First-principles data

Pt4B (R-3m), (0001) surface, 15.8 Å film by vdW-DF3-opt2 => density of states within about 0.2 eV of the Fermi level 0.728 states/eV per atom
hexagonal MgNi3 (#194), (10-10) surface plane, d_slab = 8.9 Å by DFT (LDA) => density of states within about 0.2 eV of the Fermi level 1.202 states/eV per atom, spin polarisation near the Fermi level -41.73 %, largest spin moment on one atom 0.413 μB
Ta2NbP, (010) film, around 14 Å in thickness, indices relative to the ordered structure's axes, outermost Nb exchanged for Mo by DFT-r2SCAN => density of states within about 0.2 eV of the Fermi level 0.578 states/eV per atom
MgSc2Zn (Fm-3m), (110) surface, 7.3 Å film by BEEF-vdW => density of states within about 0.2 eV of the Fermi level 1.386 states/eV per atom